Task: estimate the ωB97M-V/C-PCM//B3LYP-D4 result for the aqueous cleavage of the Hf-O bond of HfF3-OSi(OH)3 (a cluster model of a silicate of Hf) by water (microsolvated by 3 additional waters, hydrolysis in pure water) (remark: this method missed its lab check; rough, as its top isn't a saddle; the metal has fewer neighbors than in many solids, so may react far more easily than its film; the metal may hold too few waters; ωB97M-V's barriers on metals are below measured ones; forms with a further bridge, which can be much lower, were left out).
Answer: Gibbs energy barrier at 25 °C (largest rise from the reactants or any minimum reached first) 97.5 kJ/mol and log10 of the Eyring rate per bond in s⁻¹ (25 °C, in pure water) -4.3